Mg on Zr's site next to Sc on Zr's site in monoclinic ZrO2 [P21/c] (in its lowest form at each charge) was studied in r2SCAN (remark: not checked against measurements), where its Ω_rel for q = -1 with E_F at the valence-band maximum equals 0.2 Å3, its relaxation volume ΔV_rel of the -1 charge state, Fermi energy at the conduction band edge equals 0.1 Å3, its slope of defect formation energy vs. (001) biaxial tensile strain, charge state -1, Fermi level at VBM equals 13 meV/% and its formation energy change per unit tensile strain under [100] uniaxial stress, q = -1, E_F at the valence band maximum equals -68 meV/%.

Within RPBE on rescaled r2SCAN geometries, the Cu-Cl complex (substitutional Cu and off-center substitutional Cl on two Ru sites) in Ru (elemental ruthenium) [No. 194] (cell with 96 lattice sites, actual separation 2.81 Å, nominal site separation 2.71 Å, 1 bridging host atom, Cl 3-fold coordinated to Ru) (remark: the same calculation in r2SCAN missed its lab check on indium's pairs in Cu and Ag; may include binding to the vacancy beside Cl) is found to have a binding energy (positive for attraction) of 0.313 eV.

Within r2SCAN, N on O's site next to Si on In's site in bixbyite In2O3 [Ia-3] (charge +4, C1 symmetry, local vibrational mode: the 5th highest of 6 found about its light atoms) (remark: the defect has a further local mode, which wasn't calculated) is found to have a fractional contribution of the defect's nitrogen atom to the kinetic energy of the mode of 0.49, a modal KE fraction (O neighbour, 1.44 Å from defect N) of 0.35, a fractional contribution of the defect's silicon atom to the kinetic energy of the mode of 0.05, a modal KE fraction (O neighbour, 1.49 Å from defect N) of 0.03, a modal KE fraction (O neighbour, 1.64 Å from defect Si) of 0.03 and a vibration angle of the defect's N atom from a ⟨100⟩ direction of 16 deg.

Re diffusing by the vacancy mechanism in V₂N (divanadium nitride) [No. 162] (replacing vanadium, with a vanadium-site vacancy as its partner) was studied in optB86b-vdW on r2SCAN geometries (remark: not checked against measurements; activation energies built on it missed their lab check), where its barrier to migration parallel to the (001) plane equals 3.32 eV, its E_m (3D), upper bound equals 3.32 eV and its E_saddle,max (solute hops) − E_min (solute–vacancy pair) equals 3.34 eV.

A Cd-on-N substitution (Cd_N) in NbN (niobium(III) nitride) [No. 187] was studied in RPBE on r2SCAN geometries (remark: not checked against measurements; a structure wasn't relaxed in its final electronic state), where its solution energy of Cd relative to bulk Cd and N₂ equals 11.77 eV.

A W atom (in ClW; bonded to Cl, and to 4 Ta of the surface) of reacted WCl5 (split into ClW (on Ta) and 4 × Cl (on Ta)) on bare Ta(110) (coverage 0.81 per nm²) was studied in r2SCAN ΔSCF on r2SCAN+rVV10 geometries (remark: not checked against measurements; other products may be lower; less sure for a transition metal in a compound), where its W 4f7/2 BE shift from W with 6 bonded F neighbors in WF₆ vapor (WF of the adsorbate-free surface added) equals -10.53 eV, its initial-state W 4f7/2 binding energy shift (vs. W bound to 6 F in gaseous WF₆, work function of the adsorbate-free surface added) equals -6.21 eV and its final-state (FS) term of the W 4f7/2 CLS (ref. W bound to 6 F in WF₆ gas, adsorbate-free surface WF added) equals -4.32 eV.

Within rev-vdW-DF2, an ordered monolayer of the carboxylic acid C7H5F9O2 (R-COOH → RCOO* + ½ H2, R = 1H,1H,2H,2H-perfluorohexyl) on clean tungsten (110) surface (2.36 × 10¹⁴ molecules/cm², 1 per cell) (remark: not checked against measurements) is found to have a work function of the bare surface of 5.07 eV.

Within r2SCAN+rVV10, an unsupported 6-cation-layer ZrO₂ (001) slab cleaved from the monoclinic P21/c phase (p(2×1), clean surfaces, 1 Zn on Zr sites plus 1 O vacancy per 54 Å², dopants one cation layer below the surface) (remark: not checked against measurements; the k-mesh can miss a band edge) is found to have an ionization energy of the surface near the dopants of 8.01 eV, a VBM depth below the far-side vacuum level of 8.11 eV, an E_EA at the dopant-side face of 3.69 eV, a surface electron affinity on the side of the slab furthest from the dopant atoms of 3.80 eV and a computed bandgap (counting any surface states) of 4.31 eV.

The band of the antisymmetric deformation of CH3 bonded to Al (6 modes per cell) at the reacting site after the step O-SiMe3* + [AlMe2(OiPr)]2 → O-Al2Me3(OiPr)2* + SiMe4 (earlier: SiMe3(NMe2) binds at O-H and loses NMe2 as HNMe2) on α-cristobalite SiO₂(101) surface with 4.9 single silanol groups per nm² (cell area 1.6 nm²) was studied in rev-vdW-DF2 (remark: such values missed their lab check in r2SCAN+rVV10; the product may have lower forms), where its intensity-weighted mean harmonic frequency equals 1410 cm⁻¹.

Si₃H₈* → SiH₃SiH₂SiH₂* + H*, Ni/Si-terminated NiSi(111), 1.9 Me-amd nm⁻² precoverage (1.54 nm² cell, Me-amd: N,N'-dimethylacetamidinate) was studied in harmonic transition-state theory on RPBE//rev-vdW-DF2 (remark: the layer rearranges into a higher form than its reference, and a lower one may exist; the search may have missed a lower arrangement of the layer; the saddle is mainly another motion than the bond's breaking; may be too fast, as any rise to the separated fragments isn't counted; a reactant or product has no intact minimum), where its log10(reaction probability per collision from the gas) at 300 °C, site blocking by the layer ignored equals -10.8.

Within r2SCAN on HSE06 geometries, the As-Li pair (As_N–Li_Ga) in hexagonal gallium mononitride (charge -1, spin 1/2, about C3v symmetry, nucleus: Ga with 4 N at 1.90 to 1.97 Å and 1 Li at 2.64 Å, 4.64 Å from the atom with the most spin, mean of 3 alike) (remark: the isotropic part lacks core polarization; in a test radical the isotropic part was over 25% off the all-electron value) is found to have a gallium-69 contact hyperfine constant of -0.40 MHz and a ⁶⁹Ga anisotropic hyperfine parameter b (A∥ = a + 2b) of 3.60 MHz.

Within PBEsol on HSE06 geometries, the Ca-vacancy pair (Ca_Ga–v_O) in β-gallium sesquioxide [No. 12] (charge +2, spin 1/2, on the Ga site with 4 O at a mean 1.84 Å and the O site with 3 Ga at a mean 1.91 Å, about C1 symmetry, nucleus: Ga with 4 O at 1.81 to 1.90 Å, 1.9 Å from the atom with the most spin) (remark: the isotropic part lacks core polarization) is found to have a gallium-69 contact hyperfine constant of -62.6 MHz and a ⁶⁹Ga anisotropic hyperfine parameter b (A∥ = a + 2b) of -1.29 MHz.